DFT results

According to DFT-PBEsol, NiMn₂Zn (P4/mmm, no. 123) has a calculated band gap Eg of 0.00 eV.
At the DFT-PBE level, RuPd₂NiSi₄ (Pm, no. 6) (+2.4% uniaxial strain along [100], other dimensions held) shows a density of states N(E) averaged over approximately EF ± 0.2 eV of 0.251 states/eV per atom, an E(ε) − E(0) of 6.473 meV per atom and a uniaxial stress σ (positive in tension) of 6.018 GPa.
According to MACE-MPA-0 (machine-learned potential), KPt₂S₃ (R3̄m, no. 166) has a ΔHf of -0.69 eV per atom.
According to DFT-PBEsol, cuprite cuprous oxide (-1.2% biaxial strain in the (111) plane) has a calculated band gap Eg of 0.50 eV. Measurements on unstrained Cu2O (Pn-3m) find a band gap of 2.2 eV (direct).
According to DFT-PBEsol, CoNi₃Ge₂Si₂ (Pm, no. 6) (+3% biaxial strain in the (001) plane) has a first-shell Co bond distance (max.) of 2.950 Å and an out-of-plane strain normal to (001) of -2.926 %.
At the DFT-PBEsol level, K₂GeAs₂ (Ibam, no. 72) shows a hole effective mass mh* harmonically averaged over directions of 0.932 m_0.
At the DFT-PBEsol level, CsCuSe₂ (Cmcm, no. 63) (remark: doubtful) shows a low-frequency dielectric constant of 9.0.
According to PET-MAD-S 1.6 (machine-learned potential), KScO₂ (R3̄m, no. 166) (+3% uniaxial strain along [1-100]) has a V/N of 13.9 Å^3/atom.
According to DFT-PBEsol, TiPt₄Te₆Se₄ (P3m1, no. 156) (+2.4% biaxial strain in the (0001) plane, other dimensions held) (remark: doubtful) has a density of states N(E) averaged over approximately EF ± 0.4 eV of 0.393 states/eV per atom.
At the MACE-MPA-0 (machine-learned potential) level, rocksalt chromium nitride (remark: not the ground state) shows a ΔHf of -0.39 eV per atom. Experiment gives it a formation enthalpy of -117.2 kJ/mol (298 K).
According to DFT-r2SCAN, ordered Mg₀.₂Zn₀.₈O (Cm, no. 8) (-0.5% biaxial strain in the (100) plane) has a calculated band gap Eg of 1.59 eV. Measurements on Mg0.2Zn0.8O (alloy, wurtzite, P63mc) find an optical gap of 3.75 eV (film, 300 K, nominal composition, Mg fraction 0.1725 by EDX, Tauc plot of absorption).
At the GW (G0W0@PBE) level, rock-salt SrSe (Fm-3m) shows a calculated band gap Eg of 3.54 eV. As measured, it has an optical gap of 3.73 eV (NaCl type, 300 K, absorption edge).
According to PBE+SOC, Al3In (Pm-3m) has a bulk modulus B of 59 GPa.
According to DFT-PBEsol, W₂MoSi₆ (C222, no. 21) (-0.75% uniaxial strain along [100]) has a V/N of 13.3 Å^3/atom.
At the DFT-PBE level, Fe₈Ni₃Si₅ (Pm3̄m, no. 221) shows a lattice constant a of 5.543 Å.
According to PBE0, zincblende aluminum antimonide has a calculated band gap Eg of 2.48 eV. In the lab, it shows a band gap of 1.6 eV (300 K).